DFT results

Calculations on the etch step (*O)2SiF2 + H2(g) → (*O)SiHF2 + *OH (H2 breaking the Si-O back bond; once the site has reacted with 1 HF) on α-cristobalite SiO2(101) with 4.9 single silanols per nm² (1.63 nm² cell) with r2SCAN+rVV10 yield an outward supercell dipole with surface-bound products minus that of the starting surface of 0.20 e Å.
With r2SCAN+rVV10, we obtain for the etch step (*Si)SiCl3 + H2O(g) → *SiH + SiCl3(OH)(g) (H2O breaking the last Si-Si back bond) on hydrogen-terminated silicon (111) with one Si-H bond per top-layer atom (computational cell spanning 1.15 nm² in the surface plane) a change in outward dipole moment per cell from the initial surface to the transition state of 0.34 e Å, a Hirshfeld charge at the saddle point on the O atom taking part in the reaction of -0.13 e, a Hirshfeld charge at the saddle point on the H atom taking part in the reaction of 0.09 e and a change in outward dipole moment per cell after the reaction step and removal of any gaseous product, relative to the surface before the step of 0.19 e Å.